DFT results

A neutral vacant Rh site in RhBa4O in P2/m, monoclinic (24-atom supercell) was studied in PBEsol, where its electronic density of states near the Fermi level (within about 0.4 eV) equals 0.819 states/eV per atom.
Within HISS, a neutral Ni-on-Fe antisite (next to 4 Fe and 8 Ni) in Ni6Fe5Cr in C2/m, monoclinic (24-atom supercell) (remark: doubtful: the cells may be in different spin or electronic states, so their differences needn't come from the stated change) is found to have an electronic density of states near the Fermi level (within about 0.4 eV) of 0.215 states/eV per atom, a spin polarization around the Fermi energy of -3.85 %, a cell spin magnetic moment of 46.39 Bohr magnetons and a max. atomic spin moment ms of 3.530 Bohr magnetons.
Ir2RuTiO8 in Imm2, orthorhombic was studied in MS-PBEl, where its electronic density of states near the Fermi level (within about 0.4 eV) equals 0.451 states/eV per atom and its ΔH_mix relative to RuIrO4 (I41md) and TiIrO4 (I41md) equals 17.34 meV atom⁻¹.
Within r2SCAN+SOC, Si at the Bi position in Bi3Ba in Pm-3m, cubic (1 of 24 replaced) (remark: doubtful) is found to have an electronic density of states near the Fermi level (within about 0.4 eV) of 0.632 states/eV per atom.
Within HISS, Cu2Pd6B in Fm-3m, cubic (remark: doubtful) is found to have an electronic density of states near the Fermi level (within about 0.4 eV) of 0.242 states/eV per atom.
Within PBEsol, Pd14VSc in P4/mmm, tetragonal is found to have an electronic density of states near the Fermi level (within about 0.4 eV) of 1.125 states/eV per atom, a spin polarization around the Fermi energy of 3.81 % and a max. atomic spin moment ms of 0.401 Bohr magnetons.
Within N12, Mn2SrBaO5 in P4/mmm, tetragonal (remark: not the ground state) is found to have an electronic density of states near the Fermi level (within about 0.4 eV) of 0.344 states/eV per atom, a spin polarization around the Fermi energy of 6.83 % and a max. atomic spin moment ms of 3.334 Bohr magnetons.
Rh at the Ir position in ZnIrMg4 in I4/m, tetragonal (1 of 10 replaced) was studied in r2SCAN+rVV10, where its electronic density of states near the Fermi level (within about 0.4 eV) equals 0.404 states/eV per atom.
Y at the Ba position (site 1 of 2) in Ir2ScBa3O9 in P-3m1, trigonal (1 of 6 replaced) was studied in PBEsol, where its electronic density of states near the Fermi level (within about 0.4 eV) equals 0.552 states/eV per atom, its spin polarization around the Fermi energy equals -11.74 %, its cell spin magnetic moment equals 1.817 Bohr magnetons and its max. atomic spin moment ms equals 0.593 Bohr magnetons.
Al2Hf3 in P42/mnm, tetragonal was studied in mBEEF, where its electronic density of states near the Fermi level (within about 0.4 eV) equals 0.893 states/eV per atom.
Within AM05, Au at the Pd position (site 1 of 2) in D022 Pd3Nb in I4/mmm, tetragonal (1 of 27 replaced) is found to have an electronic density of states near the Fermi level (within about 0.4 eV) of 0.519 states/eV per atom.
alpha-Ta2C in P-3m1 was studied in r2SCAN+SOC, where its electronic density of states near the Fermi level (within about 0.4 eV) equals 0.203 states/eV per atom.
A neutral C-on-Al antisite in 211 MAX phase AlV2C (32-atom supercell) was studied in PBEsol, where its electronic density of states near the Fermi level (within about 0.4 eV) equals 0.589 states/eV per atom.
Within PBEsol+SOC, PbFe2SrBa2O9 in P-3m1, trigonal is found to have an electronic density of states near the Fermi level (within about 0.4 eV) of 0.270 states/eV per atom, a max. atomic spin moment ms of 3.048 Bohr magnetons and a magnitude of the largest atomic orbital magnetic moment of 0.016 Bohr magnetons.
Within r2SCAN-L, Sr at the Eu position in InPt4Eu in F-43m, cubic (1 of 4 replaced) is found to have an electronic density of states near the Fermi level (within about 0.4 eV) of 1.181 states/eV per atom, a spin polarization around the Fermi energy of 68.30 %, a cell spin magnetic moment of 19.94 Bohr magnetons and a max. atomic spin moment ms of 6.393 Bohr magnetons.
A neutral La vacancy (13-fold site) in La3GeN in C2/m (30-atom cell) was studied in PBEsol, where its electronic density of states near the Fermi level (within about 0.4 eV) equals 0.622 states/eV per atom.